DFT results

- TiWRuAg (P4mm): LDA (remark: doubtful: it includes the strain energy of another functional's geometry) ΔEf 0.05 eV/atom
- half-Heusler MgCuBi: PBEsol ΔEf -0.14 eV/atom
- hexagonal Nb2VCN2 (P-6m2, no. 187): MACE-MPA-0 (machine-learned potential) ΔEf -0.65 eV/atom
- B2 CoAl (Pm-3m, no. 221): PBE (remark: doubtful: it includes the strain energy of another functional's geometry) ΔEf -0.56 eV/atom [experiment: formation enthalpy = -26.4 kcal/mol, or -0.572 eV/atom (CsCl type)]
- Sr4Te3O (Pm-3m): rSCAN (remark: doubtful: it includes the strain energy of another functional's geometry) ΔEf -1.88 eV/atom
- CaCSe3 (R-3c): PBE (remark: doubtful: it includes the strain energy of another functional's geometry) ΔEf -0.34 eV/atom
- NbW2 (I4/mmm): PBEsol ΔEf -0.07 eV/atom
- Ti2CSn MAX phase: r2SCAN ΔEf -0.84 eV/atom